Computed values

Compound; Case; Method; Remark; Result
Ge(100)-(2×1) with one SH and one H on each dimer, all SH on the same side of the dimer row; etch step (*Ge)2(*GeH)Ge(SH) + HF(g) + H2O(g) → (*Ge)(*GeH)GeF(SH) + *GeH + H2O(g) (HF breaking the Ge-Ge back bond, with H2O as the proton's relay), initial geometry of the site Ge: Ge–S 2.26 Å, Ge–Ge 2.45, 2.46 and 2.50 Å, 1.28 nm² in-plane cell; r2SCAN+rVV10; "not checked against measurements; a better way to the gas may need less"; ΔE_des of the gaseous product 0.51 eV
silicon (100)-(2×1) surface, dimer dangling bonds each saturated by one H; reaction Si-H* + Sb(OEt)3 → Si-Sb(OEt)2* + EtOH (ligand exchange on a hydrogen-ended surface), 1.18 nm² surface cell; HSE06-D3(BJ)//r2SCAN+rVV10; "not checked against measurements; includes a rearrangement after desorption"; energy of desorption of the gaseous product -0.47 eV
(110) surface of RuAl with 1.0 terrace Br per nm²; etch step *AlBr2 + *Br → AlBr3(g) (the Al is an adatom, and takes Br from the terrace), 1.00 nm² surface cell; rev-vdW-DF2//r2SCAN+rVV10; "not checked against measurements; its electronic state is in doubt; r2SCAN+rVV10's magnetism here may be an artefact"; ΔE_des of the volatile product from its most stable adsorbed configuration located 2.82 eV
fluorine-terminated (0001) surface of α-quartz SiO2 (9.7 F atoms per nm²); etch step (*O)2SiF2 + HF(g) + NH3(g) → (*O)SiF3 + *OH + NH3(g) (HF breaking the Si-O back bond, with NH3 as the proton's relay), 1.44 nm² surface cell; r2SCAN+rVV10; "not checked against measurements; a better way to the gas may need less"; desorption energy E_des of the volatile product 0.78 eV
bare amorphous Al2O3; "etch step *OH + *OH → *O + H2O(g) (H2O forming from OH and a neighbouring OH; once the site has reacted with 2 HF), at a site with one O that starts bonded to H at 0.97, Al at 1.86 and Al at 1.87 Å, whose 0.97 Å bond breaks, 1.11 nm² cell"; r2SCAN+rVV10; "not checked against measurements; includes a rearrangement after desorption; one patch of a glass that a learned potential made"; desorption energy E_des of the volatile product 0.50 eV